{"compound": "(2×1)-reconstructed Si(100) surface with one H per dimer atom, of which 0.8 per nm² are then replaced with F", "system": "recoil ejection of F from the surface, kick along the outward normal to the F atom, which has 1 F-Si bond to the surface and is outermost, 1.18 nm² cell at 0 K", "method": "DFT-r2SCAN", "remark": "this method missed its lab check on differences between elements' cohesive energies", "frozen-atom removal energy (to take neutral F far away with every atom frozen) [eV]": 5.82}
{"compound": "initially bare Cu(111), then modified (added Br: 6.1 per nm²)", "system": "recoil ejection of Br from the surface, kick along the outward normal to the Br atom, which has 3 Br-Cu bonds to the surface and is outermost, 0.66 nm² cell at 0 K", "method": "RPBE on r²SCAN geometries", "remark": "the same calculation in r2SCAN missed its lab check on differences between elements' cohesive energies", "frozen-atom removal energy (to take neutral Br far away with every atom frozen) [eV]": 2.53}
{"compound": "β-Si3N4(0001) with 6.0 F and 6.0 NH per nm²", "system": "recoil ejection of NH from the surface, kick along the outward normal to the group NH as a whole, which has 2 N-Si bonds to the surface and whose N lies 1.32 Å below the highest atom, 1.50 nm² cell at 0 K", "method": "DFT-r2SCAN", "remark": "not checked against measurements", "frozen-atom removal energy (to take neutral NH far away with every atom frozen) [eV]": 7.62}
{"compound": "α-cristobalite SiO2(101) slab bearing 4.9 chlorine atoms per square nanometer", "system": "recoil ejection of O from the surface, kick along the outward normal to the O atom, which has 2 O-Si bonds to the surface and lies 1.87 Å below the highest atom, 1.63 nm² cell at 0 K", "method": "HSE06 on r²SCAN geometries", "remark": "not checked against measurements", "frozen-atom removal energy (to take neutral O far away with every atom frozen) [eV]": 9.16}
{"compound": "bare α-Al2O3(1-102)", "system": "recoil ejection of Al from the surface, kick along the outward normal to the Al atom, which has 5 Al-O bonds to the surface and lies 0.41 Å below the highest atom, 1.22 nm² cell at 0 K", "method": "DFT-r2SCAN", "remark": "not checked against measurements", "frozen-atom removal energy (to take neutral Al far away with every atom frozen) [eV]": 15.87}
{"compound": "HCl-modified H:Si0.5Ge0.5(100)-(2×1) (3.3 added HCl/nm², originally one H per dimer atom)", "system": "recoil ejection of SiCl3 from the surface, kick along the outward normal to the group SiCl3 as a whole, which has 1 Si-Ge bond to the surface and whose Si lies 1.19 Å below the highest atom, 1.22 nm² cell at 0 K", "method": "HSE06 on r²SCAN geometries", "remark": "not checked against measurements", "frozen-atom removal energy (to take neutral SiCl3 far away with every atom frozen) [eV]": 2.67}
{"compound": "monoclinic-phase HfO2(-111) without adsorbates", "system": "recoil ejection of O from the surface, kick 25° from the outward normal at a random open azimuth to the O atom, which has 2 O-Hf bonds to the surface and is outermost, 1.31 nm² cell at 0 K", "method": "RPBE on r²SCAN geometries", "remark": "not checked against measurements", "frozen-atom removal energy (to take neutral O far away with every atom frozen) [eV]": 9.26}
{"compound": "(100) surface of TiN, initially bare, with 2.8 fluorine atoms added per square nanometer", "system": "recoil ejection of F from the surface, kick along the outward normal to the F atom, which has 1 F-Ti bond to the surface and is outermost, 0.71 nm² cell at 0 K", "method": "r²SCAN+rVV10 on r²SCAN geometries", "remark": "not checked against measurements", "frozen-atom removal energy (to take neutral F far away with every atom frozen) [eV]": 6.16}
{"compound": "initially clean W(110) with 3.5 Cl atoms added per nm²", "system": "recoil ejection of Cl from the surface, kick along the outward normal to the Cl atom, which has 3 Cl-W bonds to the surface and is outermost, 0.85 nm² cell at 0 K", "method": "RPBE on r²SCAN geometries", "remark": "the same calculation in r2SCAN missed its lab check on differences between elements' cohesive energies", "frozen-atom removal energy (to take neutral Cl far away with every atom frozen) [eV]": 3.77}